According to DFT (PBEsol), Nb2CN (Fd-3m) has a DOS near EF (about ±0.4 eV) of 0.368 states/eV per atom.